First-principles data

V3S4 (C2/m) by DFT-HSE06 (remark: not the ground state) → density of states within about 0.2 eV of the Fermi level 0.106 states/eV per atom, spin polarisation near the Fermi level 18.61 %, largest spin moment on one atom 1.949 μB
BaAu3Si (R3m), (11-20) surface, 10.1 Å film by DFT-HSE06 (remark: doubtful: the cells may differ in a second way, such as a distortion that only some of them made, so their differences needn't come from the stated change) → density of states within about 0.2 eV of the Fermi level 0.481 states/eV per atom
TiNbAl (P6_3/mmc), (11-20)-oriented surface, t_film = 9.2 Å by SCAN+rVV10 → density of states within about 0.2 eV of the Fermi level 0.913 states/eV per atom
Rh2AgGa2 (P4/mbm), (100) surface, 10.6 Å film by HSEsol → density of states within about 0.2 eV of the Fermi level 0.334 states/eV per atom
Nb4SnC2S (P-6m2), (11-20)-oriented surface, t_film = 8.1 Å by r2SCAN+SOC → density of states within about 0.2 eV of the Fermi level 0.610 states/eV per atom
Ir2CoAl (P3m1), (11-20)-oriented surface, t_film = 4.1 Å by DFT-PBEsol → density of states within about 0.2 eV of the Fermi level 1.288 states/eV per atom, spin polarisation near the Fermi level -15.40 %, largest spin moment on one atom 1.530 μB
FeNi2 (I4/mmm), (110)-oriented surface, t_film = 8.7 Å by r2SCAN+rVV10 → density of states within about 0.2 eV of the Fermi level 0.726 states/eV per atom, spin polarisation near the Fermi level -61.54 %, largest spin moment on one atom 3.217 μB
YPd2Si2 (I4/mmm) by DFT-r2SCAN → density of states within about 0.2 eV of the Fermi level 0.463 states/eV per atom
Mg5Rh4Ga2 (P-1), (001)-oriented surface, t_film = 22.4 Å by DFT-HSE06 → density of states within about 0.2 eV of the Fermi level 0.269 states/eV per atom
UCoGe (Pnma), (010)-oriented surface, t_film = 4.3 Å by DFT-r2SCAN → density of states within about 0.2 eV of the Fermi level 0.682 states/eV per atom, spin polarisation near the Fermi level -3.41 %, largest spin moment on one atom 0.184 μB
NbW2Mo4 (Fmmm) by DFT-PBEsol → density of states within about 0.2 eV of the Fermi level 0.476 states/eV per atom
Ag2CuSnTe4 (I-42m) by BEEF-vdW → density of states within about 0.2 eV of the Fermi level 0.465 states/eV per atom
CaIr2GaSi (P4/nmm), (100)-oriented surface, t_film = 4.1 Å by DFT-PBEsol (remark: doubtful) → density of states within about 0.2 eV of the Fermi level 0.495 states/eV per atom
ThC (thorium monocarbide), (001)-cut slab, ~8 Å thick by HSE12s+SOC → density of states within about 0.2 eV of the Fermi level 0.211 states/eV per atom
Zr6CN2 (P-31m), (10-10) surface, 19.6 Å film by DFT-r2SCAN → density of states within about 0.2 eV of the Fermi level 0.887 states/eV per atom
CoPd2 (Immm), (001) surface, 16.2 Å film by PBEsol+SOC → density of states within about 0.2 eV of the Fermi level 1.098 states/eV per atom, largest spin moment on one atom 2.058 μB, largest orbital moment on one atom, in size 0.091 μB
Ni2AuZn (I-4m2) by BLYP → density of states within about 0.2 eV of the Fermi level 0.969 states/eV per atom, mean Fermi velocity 2.601 10⁵ m/s
Hf2ZrCN2 (Immm), (010) surface, 11.4 Å film by DFT-HSE06 → density of states within about 0.2 eV of the Fermi level 0.218 states/eV per atom
RuCuAl3 (I4mm) by DFT-PBEsol → density of states within about 0.2 eV of the Fermi level 0.285 states/eV per atom
Fe3Pt2Pd (P4/mmm), (101)-oriented surface, t_film = 10.4 Å by DFT-PBEsol → density of states within about 0.2 eV of the Fermi level 0.842 states/eV per atom, spin polarisation near the Fermi level -58.55 %
NbCrN (P4/nmm), (110)-oriented surface, t_film = 10.6 Å by mBEEF → density of states within about 0.2 eV of the Fermi level 0.410 states/eV per atom
Ti2TaMo2 (R-3m) by DFT-r2SCAN → density of states within about 0.2 eV of the Fermi level 1.097 states/eV per atom
InSn3Bi (P21/m), (001) surface, 8.7 Å film by mBEEF → density of states within about 0.2 eV of the Fermi level 0.534 states/eV per atom
La2RhPdGe4 (Amm2), (110) surface, 4.6 Å film by DFT-r2SCAN → density of states within about 0.2 eV of the Fermi level 0.634 states/eV per atom
Ag4Zn5Al (P4/mmm), (110)-oriented surface, t_film = 5.9 Å by DFT-r2SCAN (remark: doubtful) → density of states within about 0.2 eV of the Fermi level 0.336 states/eV per atom
ScZrInGa (P4mm), (110)-oriented surface, t_film = 4.3 Å by DFT-PBEsol (remark: doubtful) → density of states within about 0.2 eV of the Fermi level 1.467 states/eV per atom
NbSn (Cmcm), (001)-oriented surface, t_film = 4.4 Å by r2SCAN+D3(BJ) → density of states within about 0.2 eV of the Fermi level 0.947 states/eV per atom
BaPd2Al5 (Immm), (010)-oriented surface, t_film = 14.6 Å by r2SCAN+SOC → density of states within about 0.2 eV of the Fermi level 0.357 states/eV per atom
Ti2SbTe2 (R-3m), atomically thin sheet, 2-layer by mBEEF → density of states within about 0.2 eV of the Fermi level 0.568 states/eV per atom
NiSbAs (Pmn21), (010) surface, 9.8 Å film by DFT (LDA) → density of states within about 0.2 eV of the Fermi level 0.319 states/eV per atom
MgRu2Al3, (110)-cut slab, ~9 Å thick, indexed on the ordered crystal's axes, outermost Al replaced by In by DFT (LDA) (remark: doubtful) → density of states within about 0.2 eV of the Fermi level 0.670 states/eV per atom
AgAl7 (R-3m) by DFT (LDA) → density of states within about 0.2 eV of the Fermi level 0.381 states/eV per atom